Computed values

1. CsLa2I7 (Cmmm): r2SCAN+rVV10 bulk elastic modulus 20 GPa
2. monoclinic BaGeS3 (P21/c): r2SCAN+rVV10 bulk elastic modulus 31 GPa
3. In2AsTe (P4/mmm): DFT-r2SCAN bulk elastic modulus 58 GPa
4. orthorhombic La4GeTe3 (Cmmm): r2SCAN+rVV10 bulk elastic modulus 59 GPa